Calculated properties

Calculations on a carbon–strontium defect pair (C$_{O}$–Sr$_{Zr}$) in monoclinic ZrO$_2$ in P2$_1$/c (S = 1/2 center of charge -1 and roughly C1 symmetry, on the O site coordinated by 3 Zr at 2.09 Å on average) with r2SCAN on HSE06 geometries yield a spin population summed over all C atoms of 0.69 electrons, a spin population summed over all O atoms of 0.22 electrons, a spin population summed over all Sr atoms of 0.00 electrons and a spin population summed over all Zr atoms of 0.08 electrons.
Calculations on a native silicon interstitial (Si$_{i}$) in 3C-SiC (3C, charge state +3, S = 1/2, approx. C_3v symmetry) with PBEsol on HSE06 geometries (remark: the cell is far too small for this state) yield a spin population summed over all C atoms of 0.26 electrons and a spin population summed over all Si atoms of 0.74 electrons.